Simulation summary

CsW3Br3Cl4 in P-31c
functional: r2SCAN+U+rVV10
E_form: -0.85 eV per atom

C24H20AlCl4P in I-4
functional: r2SCAN+rVV10
principal component of the electric field gradient at the aluminum site: 0.50 ×10²¹ V/m²
EFG asymmetry (Al): 0.00
Al NQCC (absolute value): 1.75 MHz
highest zero-field quadrupole resonance frequency of the Al nuclei: 0.526 MHz
principal component of the electric field gradient at the phosphorus site: -0.014 ×10²¹ V/m²
EFG asymmetry (P): 0.00

intermetallic Er2Au in Pnma
functional: r²SCAN
width of the hyperbolic frequency range: 0.00 eV
mean interband ε″ (800–2500 nm): 27

Cu2NpRuO8 (copper neptunium ruthenium oxide) in Cmmm
functional: r2SCAN+U
magnitude of the Cu spin magnetic moment with spin-orbit coupling: 0.66 μ_B
magnitude of the Np spin magnetic moment with spin-orbit coupling: 0.87 μ_B
total ms (with SOC): 0.93 μB per formula unit